DFT results

r²SCAN run on Sc2CuAl in P4/mmm, neutral Sc vacancy, 32-atom cell, from the pure elements (remark: doubtful) finished: defect formation energy = 1.7 eV
HSE06 run on monoclinic Ca3 Ge3 Pt2 in P2_1/m, monoclinic, neutral calcium vacancy (V_Ca) (9-fold site), 32-atom cell, chemical potentials of the pure elements (remark: doubtful: it includes the strain energy of another functional's geometry) finished: defect formation energy = 2.8 eV
r²SCAN run on cubic Ba2 Fe1 O6 Sc1 in Fm-3m, cubic, neutral oxygen self-interstitial (O_i), 40-atom cell, chemical potentials of the pure elements (remark: not the ground state) finished: defect formation energy = 2.0 eV
optB88-vdW run on tetragonal Ge4 Mg1 Pd3 Sr2 in P-4m2, tetragonal, neutral germanium vacancy (V_Ge) (site 1 of 3), 30-atom cell, chemical potentials of the pure elements (remark: doubtful: it includes the strain energy of another functional's geometry) finished: defect formation energy = 0.7 eV
HSE06 run on monoclinic Ga2 O7 Ti2 in P2_1/c, monoclinic, neutral oxygen vacancy (V_O) (site 1 of 4), 44-atom cell, chemical potentials of the pure elements (remark: doubtful: it includes the strain energy of another functional's geometry) finished: defect formation energy = 5.4 eV
vdW-DF-cx run on InTaOBr4 in P1, neutral Br vacancy (site 1 of 2), 28-atom cell, from the pure elements (remark: doubtful: it includes the strain energy of another functional's geometry) finished: defect formation energy = 3.2 eV
vdW-DF-C09 run on monoclinic Rh4 Sb1 Sn3 in Pm, monoclinic, neutral tin self-interstitial (Sn_i), 32-atom cell, chemical potentials of the pure elements (remark: doubtful: it includes the strain energy of another functional's geometry) finished: defect formation energy = 2.8 eV
vdW-DF2 run on Ti4SnC2Se in P-6m2, neutral Ti-on-Sn antisite, 32-atom cell, from the pure elements (remark: doubtful: it includes the strain energy of another functional's geometry) finished: defect formation energy = 0.8 eV
MACE-MPA-0 (machine-learned potential) run on Sn3PtS5Te3 in Cm, neutral Sn vacancy (site 3 of 3), 24-atom cell, from the pure elements (remark: doubtful: it includes the strain energy of another functional's geometry) finished: defect formation energy = 1.3 eV
PET-OMAD-S (machine-learned potential) run on monoclinic As2 Pd1 Y1 in C2/m, monoclinic, neutral yttrium-on-palladium antisite defect (Y_Pd), 32-atom cell, chemical potentials of the pure elements finished: defect formation energy = -1.0 eV
HSE06 run on monoclinic Al2 Ca3 Ga4 in C2/m, monoclinic, neutral gallium vacancy (V_Ga) (4-fold site), 27-atom cell, chemical potentials of the pure elements (remark: doubtful: it includes the strain energy of another functional's geometry) finished: defect formation energy = 1.5 eV
rev-vdW-DF2 run on BaPdP in P-6m2, neutral P vacancy, 24-atom cell, from the pure elements (remark: doubtful: it includes the strain energy of another functional's geometry) finished: defect formation energy = 2.3 eV
r²SCAN run on cubic Fe2 Ga1 Ru1 in F-43m, cubic, neutral ruthenium vacancy (V_Ru), 32-atom cell, chemical potentials of the pure elements finished: defect formation energy = 1.4 eV
PBEsol run on monoclinic Cd1 Ga1 In1 O4 in Cm, monoclinic, neutral indium vacancy (V_In) (6-fold site), 28-atom cell, chemical potentials of the pure elements finished: defect formation energy = 7.6 eV
r²SCAN+D3(BJ) run on 2H-SnS2 in P-3m1, trigonal, neutral sulfur-on-tin antisite defect (S_Sn), supercell of 27 atoms, under sulfur-rich conditions finished: defect formation energy = 1.6 eV
MACE-MPA-0 (machine-learned potential) run on orthorhombic As2 Ga5 In2 Sb5 in Imm2, orthorhombic, neutral gallium vacancy (V_Ga) (site 2 of 3), 28-atom cell, chemical potentials of the pure elements finished: defect formation energy = 1.8 eV